{"compound": "rhombohedral NiSnP2S6", "space_group": "R3", "method": "r2SCAN+rVV10", "E_form [eV atom⁻¹]": -0.4}
{"compound": "tetragonal CrFeSn4", "space_group": "I422", "method": "r2SCAN", "mean atomic volume [Å³ per atom]": 20}
{"compound": "monoclinic Co3Pt", "space_group": "P2/m", "method": "r2SCAN", "largest atomic magnetic moment [μB]": 2.13, "magnetic polarization J [T]": 1.49, "unsigned degree of spin polarisation at EF [%]": 71, "magnetic energy difference ΔE = E_other − EFM (lowest-energy other order) [meV per magnetic atom]": 27.3, "experiment": "Co3Pt (hexagonal, P63/mmc): saturation magnetisation = 1.382 T"}
{"compound": "fct CoPt", "system": "(201) facet", "method": "r2SCAN", "work function [eV]": 4.8}
{"compound": "tetragonal ZrW3Zn", "space_group": "P4mm", "method": "r2SCAN", "E_form [eV atom⁻¹]": -0.1}
{"compound": "tetragonal RbHfAsSe", "space_group": "P4/nmm", "method": "r2SCAN", "mean atomic volume [Å³ per atom]": 32}
{"compound": "orthorhombic SnSb", "space_group": "Cmcm", "method": "r2SCAN+rVV10", "density ρ [g/cm³]": 6.70, "E_coh per atom [eV atom⁻¹]": 3.07, "density of states at the Fermi level [per eV per atom]": 0.387, "experiment": "SnSb (phase not stated): density = 6.94 g/cm³"}
{"compound": "triclinic ordered ZnIn0.75Ga0.25AsTe", "space_group": "P1", "method": "r2SCAN+rVV10", "ionisation energy of a hydrogen-like donor [meV]": 5.5, "effective donor Bohr radius aD [Å]": 100.7, "static permittivity εs in the screened Coulomb potential of a point charge": 13.1}
{"compound": "monoclinic ordered Hf0.25Zr0.75SnO3", "space_group": "Pc", "method": "r2SCAN", "density ρ [g/cm³]": 6.53, "E_coh per atom [eV atom⁻¹]": 6.31}
{"compound": "HTeO3", "space_group": "Pna21", "method": "r2SCAN+D4", "bulk elastic modulus [GPa]": 47}
{"compound": "orthorhombic Ti4Ni2Pt3", "space_group": "Cmmm", "system": "neutral Ni vacancy defect (Vac_Ni)", "method": "r2SCAN", "change in net magnetic moment per vacancy [μB]": 0.62}
{"compound": "tetragonal Mn5Ga2Al", "space_group": "I4/mmm", "method": "r2SCAN", "density ρ [g/cm³]": 6.52, "ΔE vs. competing phases [meV/atom]": 29, "E_coh per atom [eV atom⁻¹]": 3.38, "density of states at the Fermi level [per eV per atom]": 0.49}
{"compound": "tetragonal ordered Mg0.25Cd0.5Zn0.25Te", "space_group": "P-4m2", "system": "(112) facet", "method": "r2SCAN", "surface energy per unit area [J m-2]": 0.4}
{"compound": "tetragonal LiHf2TaN4", "space_group": "P4/mmm", "method": "r2SCAN", "shear modulus [GPa]": 200, "Young's modulus E [GPa]": 484}
{"compound": "tetragonal MnGaAl2", "space_group": "I4/mmm", "system": "(112) facet", "method": "r2SCAN", "work function [eV]": 4.3}
{"compound": "orthorhombic KTlGaAlSe4", "space_group": "I222", "method": "HSE06", "theoretical direct band gap [eV]": 3.54, "density ρ [g/cm³]": 5.09}